Simulation summary

- Xe in P63/mmc, -2.4% biaxial strain in the (0001) plane: rVV10 total energy per atom referenced to zero strain 3.459 meV atom⁻¹, mean in-plane stress σ<sub>∥</sub> (positive = tensile) -0.421 GPa
- Ga3Al2As5 in I-4m2, +1% biaxial strain in the (001) plane: PET-MAD-S 1.6 (machine-learned potential) total energy per atom referenced to zero strain 1.476 meV atom⁻¹, mean in-plane stress σ<sub>∥</sub> (positive = tensile) 1.025 GPa
- Ti2CuAl3 in P63/mmc, +1.2% shear strain between [11-20] and [0001]: HSE06 (remark: doubtful) total energy per atom referenced to zero strain 0.553 meV atom⁻¹, shear stress component 0.974 GPa
- KNaTl<sub>2</sub>Cl<sub>8</sub> in I-4, #82, uniaxially strained by -1% along [100]: MACE-MPA-0 (machine-learned potential) total energy per atom referenced to zero strain 0.129 meV atom⁻¹, axial stress under uniaxial loading (tensile positive) -0.131 GPa
- Sn2PtS6 in C2/m, -1% biaxial strain in the (001) plane: PET-OMat-S+D3(BJ) (machine-learned potential) total energy per atom referenced to zero strain 1.117 meV atom⁻¹, mean in-plane stress σ<sub>∥</sub> (positive = tensile) -0.900 GPa
- C2H6Se6 in P21/c, -1.5% uniaxial strain along [010], other dimensions held: PET-OMAD-S+D3(BJ) (machine-learned potential) (remark: doubtful: it relaxed to a cell whose proportions differ from the given one's by over 8%) total energy per atom referenced to zero strain 0.330 meV atom⁻¹, axial stress under uniaxial loading (tensile positive) -0.461 GPa
- rock-salt YN in Fm-3m, -1.6% biaxial strain in the (110) plane: PBEsol total energy per atom referenced to zero strain 9.060 meV atom⁻¹, mean in-plane stress σ<sub>∥</sub> (positive = tensile) -6.423 GPa
- MnCo<sub>3</sub> in P6<sub>3</sub>/mmc, #194, biaxially strained by -1% in the (0001) plane: MEAM (force field) total energy per atom referenced to zero strain 2.360 meV atom⁻¹, mean in-plane stress σ<sub>∥</sub> (positive = tensile) -3.450 GPa